Computed values

Crystal, Symmetry, System, Method, Remark, Relative energy vs. the Cm ordering with 54% heteroatomic pairs [meV/atom]
In8P3Sb5, Cm, Cm order with 42% unlike pairs, vdW-DF-C09, doubtful: it includes the strain energy of another functional's geometry, 4.359